Computed values

Ag4Ge2S4TeSe (space group Cm) was studied in GW (G0W0 from r2SCAN), where its theoretical band gap equals 1.30 eV. Within DFT (PBEsol), CuCoSnSe4 (space group Imma) is found to have a volume of 20.3 Å³ per atom.